Computed values

r²SCAN+rVV10 run on CuTl2LiS2 (#72) finished: principal component of the electric field gradient at the lithium site = 0.019 ×10²¹ V/m², asymmetry parameter of the electric field gradient at Li = 0.94, absolute value of eQV_zz/h at the lithium nucleus = 0.018 MHz, highest ν_NQR(Li) = 0.010 MHz, principal component of the electric field gradient at the thallium site = -1.69 ×10²¹ V/m², asymmetry parameter of the electric field gradient at Tl = 0.13
DFT-r2SCAN run on Ga2Sc (#141) finished: principal component of the electric field gradient at the scandium site = -0.60 ×10²¹ V/m², asymmetry parameter of the electric field gradient at Sc = 0.30, absolute value of eQV_zz/h at the scandium nucleus = 3.20 MHz, highest ν_NQR(Sc) = 0.679 MHz
DFT-r2SCAN run on PdFeHf2 (#123) finished: principal component of the electric field gradient at the hafnium site = 1.30 ×10²¹ V/m², asymmetry parameter of the electric field gradient at Hf = 0.00, absolute value of eQV_zz/h at the hafnium nucleus = 106 MHz, highest ν_NQR(Hf) = 22.8 MHz, principal component of the electric field gradient at the iron site = 1.86 ×10²¹ V/m², asymmetry parameter of the electric field gradient at Fe = 0.00
DFT-r2SCAN run on Fe7Ge (#139) finished: principal component of the electric field gradient at the germanium site = 0.70 ×10²¹ V/m², asymmetry parameter of the electric field gradient at Ge = 0.00, absolute value of eQV_zz/h at the germanium nucleus = 3.30 MHz, highest ν_NQR(Ge) = 0.550 MHz
r²SCAN+U+rVV10 run on ZrFeBr7 (#7) finished: principal component of the electric field gradient at the iron site = -4.81 ×10²¹ V/m², asymmetry parameter of the electric field gradient at Fe = 0.90, principal component of the electric field gradient at the zirconium site = 4.47 ×10²¹ V/m², asymmetry parameter of the electric field gradient at Zr = 0.50, absolute value of eQV_zz/h at the zirconium nucleus = 19.0 MHz, highest ν_NQR(Zr) = 5.47 MHz
r²SCAN+U+rVV10 run on (NH4)2FeCl5·H2O (Pnma) finished: principal component of the electric field gradient at the nitrogen site = 0.176 ×10²¹ V/m², asymmetry parameter of the electric field gradient at N = 0.48, absolute value of eQV_zz/h at the nitrogen nucleus = 0.087 MHz, highest ν_NQR(N) = 0.076 MHz, principal component of the electric field gradient at the iron site = 2.43 ×10²¹ V/m², asymmetry parameter of the electric field gradient at Fe = 0.33
r²SCAN+rVV10 run on bismuth selenide chloride (BiSeCl) (#62) finished: principal component of the electric field gradient at the chlorine site = -7.07 ×10²¹ V/m², asymmetry parameter of the electric field gradient at Cl = 0.26, absolute value of eQV_zz/h at the chlorine nucleus = 14.0 MHz, highest ν_NQR(Cl) = 7.06 MHz
DFT-r2SCAN run on CoEuOSe (#186) finished: principal component of the electric field gradient at the cobalt site = 1.87 ×10²¹ V/m², asymmetry parameter of the electric field gradient at Co = 0.00, absolute value of eQV_zz/h at the cobalt nucleus = 19.0 MHz, highest ν_NQR(Co) = 4.07 MHz, principal component of the electric field gradient at the oxygen site = 3.06 ×10²¹ V/m², asymmetry parameter of the electric field gradient at O = 0.00